Calculations on Zn<sub>8</sub>Rh<sub>4</sub>Ca (I4/mmm) with DFT (r2SCAN) yield a CIE L* of 75, a CIELAB red-green coordinate a* of 3, a b* of 5 and a CIELAB chroma C* of 6.
Calculations on CdHgSeS (R3m) with r²SCAN+rVV10 yield a number of 5d electrons per mercury atom in filled states of 10, a Hg 5d-band center vs. VBM (occupied states) of -6.53 eV, a number of 4d electrons per cadmium atom in filled states of 10, a Cd 4d-band center vs. VBM (occupied states) of -8.26 eV, a number of 4p electrons per selenium atom in filled states of 5.0 and a Se 4p-band center vs. VBM (occupied states) of -2.38 eV.
Calculations on CuZrMg<sub>2</sub> (P4mm) with DFT (r2SCAN) yield a ΔE<sub>f</sub> of -0.06 eV atom⁻¹.
Calculations on ScZr2Se (Cmcm) with DFT (r2SCAN) yield a number of 3d electrons per scandium atom in filled states of 1.8, a scandium 3d band centre (filled states only, Fermi level at zero) of -1.39 eV, a number of 4d electrons per zirconium atom in filled states of 3.2, a zirconium 4d band centre (filled states only, Fermi level at zero) of -1.72 eV, a number of 4p electrons per selenium atom in filled states of 4.5 and a selenium 4p band centre (filled states only, Fermi level at zero) of -5.46 eV.
With DFT (r2SCAN), we obtain for Ga<sub>3</sub>RhSr<sub>2</sub> (P6<sub>3</sub>/mmc) a volume of 21.4 Å³ per atom.
With DFT (r2SCAN), we obtain for Al<sub>2</sub>GaZnCa (I4mm) an avg. Bader vol. (Ca) of 14.3 Å3, an avg. Bader vol. (Zn) of 25.1 Å3, an avg. Bader vol. (Ga) of 29.0 Å3 and an avg. Bader vol. (Al) of 13.7 Å3.
With r²SCAN+rVV10, we obtain for C<sub>28</sub>H<sub>24</sub>CoN<sub>6</sub>O<sub>8</sub> (P-1) a magnetic moment on the cobalt atom of 2.60 μB.
With hybrid DFT (HSE06), we obtain for WV<sub>3</sub>Se<sub>8</sub> (Cm) a computed band gap of 0.70 eV.
Calculations on Al<sub>3</sub>Cu<sub>2</sub>PdZrHf<sub>2</sub> (Amm2) with DFT (r2SCAN) yield a ΔE<sub>f</sub> of -0.59 eV atom⁻¹.
With DFT (r2SCAN), we obtain for SmMn2Si2 (I4/mmm) an incompressibility of 94 GPa.
Calculations on Rb2Zr(AsO4)2 (P-3) with hybrid DFT (HSE06) yield a computed band gap of 6.13 eV.
Calculations on C34H8Cu4F20 (P-1) with r²SCAN+rVV10 yield a number of 3d electrons per copper atom in filled states of 9.7, a Cu 3d-band center vs. VBM (occupied states) of -1.58 eV, a number of 2p electrons per carbon atom in filled states of 2.5, a C 2p-band center vs. VBM (occupied states) of -5.87 eV, a number of 1s electrons per hydrogen atom in filled states of 0.7 and a H 1s-band center vs. VBM (occupied states) of -6.51 eV.